First-principles data

r2SCAN gives ordered PtGe0.25Si0.75 (#6) an average volume per atom of 15.4 Å³ per atom. r2SCAN predicts that HfZr5 (Cmmm) has an average volume per atom of 23.2 Å³ per atom.